DFT results

pristine surface of amorphous HfO$_{2}$, surface Hf atom (bonded to 5 O, and to O of the adsorbate; 1.8 Å below the adsorbate-free surface's top heavy atom) beside reacted acetylacetone (enol) (split into C5H7O2 (on Hf) and H (on O)), 0.84 nm⁻² coverage; r2SCAN ΔSCF on r2SCAN+rVV10 geometries (remark: its lab check passed, but had no case like this; one small patch, and a learned potential made the glass; other products may be lower; less sure for a transition metal in a compound); Hf 4f7/2 relative binding energy (substrate line set to zero) 0.32 eV; initial-state term of ΔE$_{B}$(Hf 4f7/2) relative to the substrate line 0.29 eV; Hf 4f7/2 core-level shift from the substrate line (final-state part only) 0.03 eV